Crystal, Case, Method, Result
prereaction complex for gas-phase formation of Al(CH3O)(CH3)2 and H2 from AlH(CH3)2 and CH3OH by protonolysis, singlet spin state, ωB97X-D3(BJ), hydrogen–hydrogen distance for the bond formed by the reaction 2.64 Å; bond order (Mayer) of the H-H bond created by the reaction 0.00
addition WO2Cl2(g) + H2(g) → W(OH)2Cl2(g), -, ωB97X-D3(BJ), product H-H distance (bond broken in the reaction) 4.25 Å; Mayer BO of the ruptured H-H bond at the product geometry 0.00; newly formed H–O bond distance in the product 0.97 Å; Mayer bond order (MBO) of the newly formed H–O bond in the product 0.94; Hirshfeld (stockholder) charge of tungsten in the product 0.62 e
gas-phase protonolysis TS for GeH4 + HCl → GeH3Cl + H2, along the singlet reaction coordinate, ωB97X-D3(BJ), incipient H–H bond length 0.89 Å; Mayer bond order for the newly forming hydrogen–hydrogen bond 0.52
transition state of the gas-phase oxidative addition Ir(acac)(CO)2 + H2 → IrH2(acac)(CO)2, singlet path; acac: acetylacetonate, ωB97X-D3(BJ), "breaking-bond distance r(H–H) 0.93 Å; Mayer BO (H-H, breaking) 0.57; Ir-H distance (shorter forming bond) 1.72 Å; Ir-H Mayer bond order (shorter forming bond) 0.44; Ir-H distance (longer forming bond) 1.79 Å; Ir-H Mayer bond order (longer forming bond) 0.37"
transition state for gas-phase oxidative addition of H2 to Ni(CO)3 to give NiH2(CO)3, "singlet pathway, elementary step 2 of 2", ωB97X-D3(BJ), "length of the hydrogen–hydrogen bond that breaks during the reaction 2.34 Å; H–H Mayer bond order (breaking bond) 0.00; Ni-H distance, shorter of the reaction's new bonds 1.45 Å; Mayer bond order (MBO) of the shorter Ni–H bond made in the reaction 0.71; Ni-H distance, longer of the reaction's new bonds 1.57 Å; bond order from Mayer analysis of the longer Ni–H bond formed on going from reactants to products 0.65"
gas-phase protonolysis TS for SiHCl3 + N2H4 → SiCl3NHNH2 + H2, along the singlet reaction coordinate, ωB97X-D3(BJ), incipient H–H bond length 1.06 Å; Mayer bond order for the newly forming hydrogen–hydrogen bond 0.42
gas-phase protonolysis TS for RhH(CO)4 + HI → RhI(CO)4 + H2, along the singlet reaction coordinate, ωB97X-D3(BJ), incipient H–H bond length 0.90 Å; Mayer bond order for the newly forming hydrogen–hydrogen bond 0.52
homogeneous gas reaction in which MoBr4 oxidatively adds H2 to afford MoH2Br4, -, ωB97X-D3(BJ), product H-H distance (bond broken in the reaction) 1.55 Å; Mayer BO of the ruptured H-H bond at the product geometry 0.03; newly formed Mo–H bond distance in the product 1.62 Å; Mayer bond order (MBO) of the newly formed Mo–H bond in the product 0.87; Hirshfeld (stockholder) charge of molybdenum in the product 0.53 e
transition state of the gas-phase protolysis WH2Cp2 + HCOOH → WH(HCOO)Cp2 + H2, along the singlet reaction coordinate, ωB97X-D3(BJ), incipient H–H bond length 0.78 Å; Mayer bond order for the newly forming hydrogen–hydrogen bond 0.81
intermediate in the oxidative addition reaction Pt(PF3)3 + H2 → PtH2(PF3)3 in the gas phase, "singlet, both breaking and forming bonds present", ωB97X-D3(BJ), length of the hydrogen–hydrogen bond that breaks during the reaction 0.83 Å; H–H Mayer bond order (breaking bond) 0.73; r(Pt–H) for the bond made in the reaction 1.90 Å; Pt-H Mayer bond order (bond formed by the reaction) 0.25
reactant complex of the gas-phase protolysis MoH2Cp2 + HCl → MoHCp2Cl + H2, singlet spin state, ωB97X-D3(BJ), hydrogen–hydrogen distance for the bond formed by the reaction 1.68 Å; bond order (Mayer) of the H-H bond created by the reaction 0.04
intermediate in the oxidative addition reaction IrCl(CO)2 + H2 → IrH2Cl(CO)2 in the gas phase, "singlet, both breaking and forming bonds present", ωB97X-D3(BJ), length of the hydrogen–hydrogen bond that breaks during the reaction 0.84 Å; H–H Mayer bond order (breaking bond) 0.66; r(Ir–H) for the bond made in the reaction 1.79 Å; Ir-H Mayer bond order (bond formed by the reaction) 0.31
gas-phase abstraction NbH3Cp2 + H → NbH2Cp2 + H2, -, ωB97X-D3(BJ), "H–H bond distance (new bond, second product) 0.76 Å; MBO(H–H) for the new bond in product 2 1.00"
gas-phase protonolysis TS for SiH4 + HCl → SiH3Cl + H2, along the singlet reaction coordinate, ωB97X-D3(BJ), incipient H–H bond length 0.91 Å; Mayer bond order for the newly forming hydrogen–hydrogen bond 0.47
transition state for gas-phase oxidative addition of H2 to Fe(CO)4 to give FeH2(CO)4, "singlet pathway, elementary step 2 of 2", ωB97X-D3(BJ), length of the hydrogen–hydrogen bond that breaks during the reaction 1.07 Å; H–H Mayer bond order (breaking bond) 0.37; r(Fe–H) for the bond made in the reaction 1.54 Å; Fe-H Mayer bond order (bond formed by the reaction) 0.52
gas-phase protonolysis TS for SiH2Cl2 + (CH3)2NNH2 → SiHCl2NHN(CH3)2 + H2, along the singlet reaction coordinate, ωB97X-D3(BJ), incipient H–H bond length 1.10 Å; Mayer bond order for the newly forming hydrogen–hydrogen bond 0.41
first-order saddle point along the gas-phase silylation pathway from SiH2Cl2 + SiH4 to SiH3SiHCl2 + H2, along the singlet reaction coordinate, ωB97X-D3(BJ), incipient H–H bond length 1.19 Å; Mayer bond order for the newly forming hydrogen–hydrogen bond 0.25
addition MoOCl3(g) + H2(g) → MoH(OH)Cl3(g), -, ωB97X-D3(BJ), product H-H distance (bond broken in the reaction) 3.84 Å; Mayer BO of the ruptured H-H bond at the product geometry 0.00; newly formed Mo–H bond distance in the product 1.64 Å; Mayer bond order (MBO) of the newly formed Mo–H bond in the product 0.94; newly formed H–O bond distance in the product 0.97 Å; Mayer bond order (MBO) of the newly formed H–O bond in the product 0.93
the transition state of the gas-phase oxidative addition MoCl4 + H2 → MoH2Cl4, singlet path, ωB97X-D3(BJ), "breaking-bond distance r(H–H) 2.81 Å; Mayer BO (H-H, breaking) 0.00; d(Mo–H) of the forming bond 1.62 Å"
gas-phase abstraction Si(CH3)3(N(CH3)2) + H → Si(CH3)3(N(CH2)(CH3)) + H2, -, ωB97X-D3(BJ), "H–H bond distance (new bond, second product) 0.76 Å; MBO(H–H) for the new bond in product 2 1.00"
transition state of the gas-phase reaction MoH2Cp2 + Si(OH)(OSiH3)3 → MoH(OSi(OSiH3)3)Cp2 + H2, singlet path; second reactant: a molecular model of a lone silanol; surface modeled: silica, ωB97X-D3(BJ), incipient H–H bond length 0.79 Å; Mayer bond order for the newly forming hydrogen–hydrogen bond 0.77
gas-phase addition TS for CrO2Cl2 + H2 → Cr(OH)2Cl2, along the singlet reaction coordinate, ωB97X-D3(BJ), "breaking-bond distance r(H–H) 0.96 Å; Mayer BO (H-H, breaking) 0.54; d(H–O) of the forming bond 1.39 Å; MBO of the forming H–O bond 0.32"
gas-phase oxidative addition Ru(cod)(CO)2 + H2 → RuH2(cod)(CO)2, "cod: 1,5-cyclooctadiene", ωB97X-D3(BJ), product H-H distance (bond broken in the reaction) 2.00 Å; Mayer BO of the ruptured H-H bond at the product geometry 0.00; Ru-H distance (shorter new bond in the product) 1.60 Å; Ru-H Mayer bond order (shorter new bond in the product) 0.87; Ru-H distance (longer new bond in the product) 1.62 Å; Ru-H Mayer bond order (longer new bond in the product) 0.77
reactant complex of the gas-phase protolysis WH2Cp2 + HI → WHCp2I + H2, singlet spin state, ωB97X-D3(BJ), hydrogen–hydrogen distance for the bond formed by the reaction 1.64 Å; bond order (Mayer) of the H-H bond created by the reaction 0.05